First-principles data

Calculations on an In vacancy defect (Vac_In) in Ga2InSb3 (space group Cc) with r2SCAN+rVV10 with HSE06 band edges yield a number of unpaired electrons in the 0 charge state of 1, a number of unpaired electrons in the -1 charge state of 0.00 and a number of unpaired electrons in the -3 charge state of 0.00.
With r2SCAN with HSE06 band edges, we obtain for antisite Ga on the Lu sublattice (Ga_Lu) in Ga5Lu3O12 garnet (remark: further charges may be stable) a number of unpaired electrons in the +1 charge state of 1, a number of unpaired electrons in the 0 charge state of 0.00 and a number of unpaired electrons in the -2 charge state of 0.00.
With r2SCAN with HSE06 band edges, we obtain for Al replacing Si (Al_Si) in Ga2O7Si2 (space group P21/c) a number of unpaired electrons in the +1 charge state of 0.00, a number of unpaired electrons in the 0 charge state of 1 and a number of unpaired electrons in the -1 charge state of 0.00.
Calculations on N replacing S (N_S) in Cu2Ga2S3Se (space group C2) (site 2b at 0 0.24 0.5) with r2SCAN with HSE06 band edges (remark: further charges may be stable) yield a number of unpaired electrons in the 0 charge state of 1 and a number of unpaired electrons in the -1 charge state of 0.00.